Computed values

Within r2SCAN, a Zn atom (bonded to 4 O; 3.82 Å from the defect) at an O vacancy with one H 2.6 Å away (charge -1; as H on metal; the missing O was bonded to 2 In and 1 Zn; the metals nearest to the vacant site are Zn at 1.7 Å, In at 1.7 Å, In at 1.9 Å, In at 3.2 Å and Zn at 3.7 Å) in amorphous In-Zn mixed oxide with a molar In-to-Zn ratio of 1:2 (remark: not checked against measurements; a learned potential made the glass; metals trap two of the electrons, and in HSE06 such forms are almost never as stable as charge +1; without the cell's charged background, about 0.2 eV higher per unit of positive charge; with the core hole its sign may differ) is found to have an initial-state Zn 1s binding-energy shift (relative to its element's mean in the defect-free film) of -0.21 eV and an initial-state Zn 1s binding-energy shift (relative to the same atom without the defect) of -0.31 eV. A Zn atom (bonded to 5 O; to 4 O without the defect; 3.95 Å from the defect) at an O vacancy holding one H (charge +1; as H on metal; the missing O was bonded to 1 In and 3 Zn; nearest metals In at 1.8 Å, Zn at 2.1 Å, Zn at 2.2 Å, Zn at 2.2 Å and In at 3.3 Å) in amorphous In-Zn mixed oxide with a molar In-to-Zn ratio of 1:3 was studied in r2SCAN (remark: not checked against measurements; a learned potential made the glass; without the cell's charged background, about 0.2 eV higher per unit of positive charge; with the core hole its sign may differ), where its initial-state Zn 1s binding-energy shift (relative to its element's mean in the defect-free film) equals -0.34 eV and its initial-state Zn 1s binding-energy shift (relative to the same atom without the defect) equals -0.16 eV. A Zn atom (bonded to 4 O; 3.95 Å from the defect) at interstitial H (charge +1; as a hydroxyl; nearest metals Zn at 2.3 Å, In at 2.4 Å, Ga at 2.6 Å, In at 2.6 Å and Ga at 2.8 Å) in a-In–Ga–Zn–O with cation ratio In:Ga:Zn = 1:2:1 was studied in r2SCAN (remark: not checked against measurements; a learned potential made the glass; without the cell's charged background, about 0.2 eV higher per unit of positive charge; with the core hole its sign may differ), where its initial-state Zn 1s binding-energy shift (relative to its element's mean in the defect-free film) equals 0.35 eV and its initial-state Zn 1s binding-energy shift (relative to the same atom without the defect) equals 0.13 eV. A Zn atom (bonded to 4 O; 2.33 Å from the defect) at an O vacancy (charge +2; the missing O was bonded to 1 Ga and 3 Zn; nearest metals Zn at 2.3 Å, Zn at 2.4 Å, Zn at 2.7 Å, Ga at 3.0 Å and Ga at 3.5 Å) in amorphous Ga-Zn oxide (Ga:Zn = 1:2) was studied in r2SCAN (remark: not checked against measurements; a learned potential made the glass; without the cell's charged background, about 0.2 eV higher per unit of positive charge; with the core hole its sign may differ), where its initial-state Zn 1s binding-energy shift (relative to its element's mean in the defect-free film) equals 0.29 eV and its initial-state Zn 1s binding-energy shift (relative to the same atom without the defect) equals -0.43 eV. Within r2SCAN, a Zn atom (neighbours O at 1.93, 1.96, 2.02 and 2.07 Å; nearest metal Zn at 3.00 Å; 3.52 Å from the defect) at interstitial H (charge +1; as a hydroxyl; nearest metals Zn at 2.4 Å, Ga at 2.4 Å, In at 2.4 Å, In at 2.5 Å and Zn at 2.6 Å) in a-In–Ga–Zn–O with cation ratio In:Ga:Zn = 5:1:3 (remark: not checked against measurements; a learned potential made the glass; without the cell's charged background, about 0.2 eV higher per unit of positive charge; with the core hole its sign may differ) is found to have an initial-state Zn 1s binding-energy shift (relative to its element's mean in the defect-free film) of 0.20 eV and an initial-state Zn 1s binding-energy shift (relative to the same atom without the defect) of 0.41 eV. A Zn atom (bonded to 4 O; 3.20 Å from the defect) at an O vacancy with one H 3.0 Å away (charge -1; as H on metal; the missing O was bonded to 1 In and 2 Zn; the metals nearest to the vacant site are In at 1.5 Å, Zn at 1.7 Å, Zn at 2.6 Å, Ga at 3.1 Å and Zn at 3.1 Å) in a-In–Ga–Zn–O with cation ratio In:Ga:Zn = 1:1:4 was studied in r2SCAN (remark: not checked against measurements; a learned potential made the glass; metals trap two of the electrons, and in HSE06 such forms are almost never as stable as charge +1; without the cell's charged background, about 0.2 eV higher per unit of positive charge; with the core hole its sign may differ), where its initial-state Zn 1s binding-energy shift (relative to its element's mean in the defect-free film) equals 0.62 eV and its initial-state Zn 1s binding-energy shift (relative to the same atom without the defect) equals -0.05 eV. A Zn atom (bonded to 4 O; 3.15 Å from the defect) at an O vacancy with one H 3.2 Å away (charge -1; as H on metal; the missing O was bonded to 1 In, 1 Ga and 1 Zn; the metals nearest to the vacant site are In at 1.7 Å, In at 2.0 Å, In at 2.3 Å, Zn at 2.3 Å and Zn at 3.7 Å) in amorphous In-Ga-Zn oxide (In:Ga:Zn = 5:1:6) was studied in r2SCAN (remark: not checked against measurements; a learned potential made the glass; the structure isn't a minimum in HSE06; metals trap two of the electrons, and in HSE06 such forms are almost never as stable as charge +1; without the cell's charged background, about 0.2 eV higher per unit of positive charge; with the core hole its sign may differ), where its initial-state Zn 1s binding-energy shift (relative to its element's mean in the defect-free film) equals 0.42 eV and its initial-state Zn 1s binding-energy shift (relative to the same atom without the defect) equals -0.01 eV. A Zn atom (neighbours O at 1.97, 1.98 and 2.01 Å; H at 1.58 Å; nearest metal Zn at 2.72 Å; 1.58 Å from the defect) at interstitial H (charge -1; as H on metal; nearest metals Zn at 1.6 Å, Zn at 1.8 Å, Zn at 2.2 Å, Zn at 3.3 Å and Zn at 3.3 Å) in amorphous In-Zn mixed oxide with a molar In-to-Zn ratio of 1:5 was studied in r2SCAN (remark: not checked against measurements; a learned potential made the glass; usually not the lowest form at this charge; includes a lasting rearrangement of the glass; without the cell's charged background, about 0.2 eV higher per unit of positive charge; with the core hole its sign may differ), where its initial-state Zn 1s binding-energy shift (relative to its element's mean in the defect-free film) equals 0.49 eV and its initial-state Zn 1s binding-energy shift (relative to the same atom without the defect) equals 0.34 eV.